First-principles data

## cubic RuTi (Pm-3m), Fe at the Ti position
PBEsol on r2SCAN geometries results
remark: not checked against measurements
defect formation energy of dissolved Fe, chemical potentials fixed by bulk Fe and bulk Ti: 1.95 eV

## corundum (alumina), Zr at the Al position paired with Mg at the Al position, charge 0
DFT (r2SCAN) results
avg. Bader charge (2 O sites, 1.4 Å from defect center): -1.53 e
Q_O (Bader, single atom at r = 2.3 Å from the defect centre): -1.66 e
Q_O (Bader, single atom at r = 2.4 Å from the defect centre): -1.59 e
Q_O (Bader, single atom at r = 2.5 Å from the defect centre): -1.65 e
Q_O (Bader, single atom at r = 2.7 Å from the defect centre): -1.55 e
Q_Al (Bader, single atom at r = 2.7 Å from the defect centre): 2.51 e

## wurtzite aluminum nitride (P63mc), Y at the Al position paired with C at the N position, charge 0, spin 1/2, about C3v symmetry
DD-PBE0 on HSE06 geometries results
spin population summed over all Al atoms: 0.04 electrons
spin population summed over all C atoms: 0.70 electrons
spin population summed over all N atoms: 0.16 electrons
spin population summed over all Y atoms: 0.10 electrons

## monoclinic IGZO (P2/m), Ga vacancy paired with W at the In position, with its cations ordered, on the In site with 6 O neighbours at a mean 2.19 Å, net spin 1 μB at charge +1 and 0 μB at charge 0, in a metastable form at charge +1
DD-r2SCAN results
remark: the same atoms are lower as another defect; from an extrapolated curve; such barriers missed their lab check, and real ones can be far lower
ΔE_b for hole capture, q = 0 (classical, from potential energy curves along the configuration coordinate): 0.13 eV

## wurtzite-phase Al0.67Sc0.33N(0001) layer between two molybdenum (110) contacts held at the same potential, 8 cation planes thick, ordered alloy with zigzag chains of the rarer cation, bcc Mo strained to fit the film, single domain, with Ga in place of all the outermost cations at its top interface, polarized away from the top interface
HSE06 band edges on the r2SCAN+rVV10 line-up results
remark: this method missed its lab check; an interface reacted
n-type SBH (polarization away from the interface): 0.99 eV
n-type SBH (polarization into the interface): 1.83 eV
hole Schottky barrier height with polarization pointing away from the interface: 3.38 eV
Φ_p (P pointing toward the interface): 2.54 eV

## amorphous indium-zinc oxide (1:5 In:Zn), Zn atom (bonded to 4 O at 1.95 to 2.04 Å), defect-free, quenched sample 4
HSE06 on r2SCAN geometries results
remark: such values missed their lab check; a learned potential made the glass
⁶⁷Zn NQCC (C_Q): 18.4 MHz

## H at an interstitial site in amorphous In-Mg-Zn oxide (In:Mg:Zn = 3:1:2 at. ratio), charge -1, with H bonded to Zn at 1.59 Å, Zn at 1.75 Å, and 2.46 Å from the nearest O
DFT (r2SCAN) results
remark: a learned potential made the glass; this method's wavenumbers just missed their lab check
highest harmonic vibrational frequency of H: 1765 cm^-1
Bader net charge on hydrogen: -0.42 e

## pristine Ru(0001), C atom (in C8H8O2Ru; bonded to H, 2 C and Ru; one of 4 alike) of reacted tricarbonyl(1,3-cyclohexadiene)ruthenium (split into C8H8O2Ru (on Ru) and CO (on Ru)), coverage 0.99 per nm²
RPBE ΔSCF on r2SCAN+rVV10 geometries results
remark: not checked against measurements; other products may be lower; a charge-transfer final state, so the main line may lie higher
core-level C 1s binding-energy shift (relative to C bonded to H, 2 C and Ru in gaseous Ru(chd)(CO)3, a mean over 4 such atoms, after adding the adsorbate-free surface's work function): -1.53 eV

## ZB indium phosphide, Pt at the In position, charge +1, spin 1, about Cs symmetry, nucleus: P with 1 Pt at 2.35 Å and 3 In at 2.59 to 2.63 Å, 2.35 Å from the atom with the most spin, mean of 2 alike
DD-PBE0 on HSE06 geometries results
remark: the ground state is unsure; the isotropic part lacks core polarization
isotropic ³¹P hyperfine coupling constant: 72.4 MHz
axial hyperfine parameter b of phosphorus-31 (with A∥ = a + 2b): 23.7 MHz

## polar orthorhombic (Pca21) HfO2 with Mg on 6.25% of the cation sites and Nb on 12.5% of the cation sites, stress-free, one quasi-random Hf26Nb4Mg2O64 cell, single domain, axis 1 the long one and 3 along the polarization as counted from fluorite
DFT (LDA) results
remark: not checked against measurements
e33: -1.50 C/m²
e31: -1.62 C/m²
e32: -1.51 C/m²
e15: -0.18 C/m²
e24: 0.72 C/m²

## distorted cubic TaN(100) without adsorbates, surface Ta atom (bonded to 5 N, and to S of the adsorbate; 0.1 Å below the adsorbate-free surface's top heavy atom) beside reacted SF4 (split into S (on Ta) and 4 × F (on Ta)), coverage 0.65 per nm²
r2SCAN+rVV10 results
remark: the thin slab distorts; the surface is metastable, as it has a lower form; other products may be lower
Ta-N bond length (min): 2.17 angstrom
maximum bond distance r_max(Ta–N): 2.69 angstrom
d(Ta–S_ads): 2.15 angstrom

## O vacancy near the interface of amorphous Al2O3 on monolayer MoS2, 3.7 Å into the amorphous Al2O3 from interface 1, at a site bonded to 3 Al, Fermi level at the VBM of monolayer MoS2, against O2 molecules
r2SCAN+rVV10 results
remark: one site in one model; not checked against measurements
formation energy of the 0 charge state: 7.05 eV

## pristine (0001) facet of β-phase Si3N4, C atom (in C8H19N2Si; bonded to 3 H and C; one of 6 alike) of reacted SiH2(NHtBu)2 (split into C8H19N2Si (on N and Si), H (on Si) and 2 × H (on N)), coverage 0.67 per nm²
r2SCAN ΔSCF on r2SCAN+rVV10 geometries results
remark: its lab check passed, but had no case like this; the surface is metastable, as it has a lower form; other products may be lower
E_B(C 1s) (adsorbate-free surface E_vac = 0, calibrated to one experimental line): 289.82 eV

## one substitutional zirconium atom on the molybdenum sublattice 4.6 Å below the hexagonal MoSi2(10-11) surface terminated by silicon
rev-vdW-DF2 results
vertical position of Zr above the clean surface's outermost atoms: -4.51 angstrom
off-centre displacement of the zirconium atom: 0.06 angstrom
distance from the zirconium atom to its nearest silicon neighbor: 2.60 angstrom
distance from the zirconium atom to its nearest molybdenum neighbor: 3.14 angstrom
net charge on zirconium (Bader partitioning): 1.16 e
maximum host-atom displacement Δr_max: 0.11 angstrom

## monoclinic ZrO2 (P21/c), Os on Zr's site, charge -1, spin 1/2, about C1 symmetry, nucleus: Zr with 7 O at 2.06 to 2.26 Å, 3.19 Å from the atom with the most spin
DD-PBE0 on HSE06 geometries results
remark: not checked against measurements
⁹¹Zr quadrupole coupling constant C_Q: -20.1 MHz

## cubic rhodium aluminide (Pm-3m), Au solute, rich limits set by the pure elements or spontaneous vacancies, ignoring other compounds
RPBE on r2SCAN geometries results
remark: the same calculation in r2SCAN missed its lab check
equilibrium E_a for Al-vacancy-assisted diffusion from the ground-state site, Rh-rich: 2.44 eV
equilibrium activation energy Q for diffusion via Al vacancies in the Al-rich limit, measured from its lowest-energy site: 5.51 eV